Calculated properties

formula	symmetry	functional	remark	energy of mixing from Zr3GeO8 and Sn3GeO8 in the I-42m structure [meV/atom]
Zr2SnGeO8	I-42m	DFT (PBEsol)	doubtful: the cell and its end members may not have kept one structure	19.78
ZrSn$_{2}$GeO$_{8}$	I$\bar{4}$, #82	DFT (PBEsol)	doubtful: the cell and its end members may not have kept one structure	6.285